| Crystal | Symmetry | Case | Functional | Remark | A_iso(⁴⁷Ti) [MHz] | Dipolar hyperfine constant T for ⁴⁷Ti (A∥ = a_iso + 2T) [MHz] |
|---|---|---|---|---|---|---|
| rutile TiO2 | P42/mnm | Fe on Ti's site, charge -1, spin 5/2, about D2h symmetry, nucleus: Ti with 6 O at 1.90 to 2.05 Å, 3.51 Å from the atom with the most spin, mean of 4 alike | HSE | hardly checked against measurements for such a metal | -0.40 | -0.14 |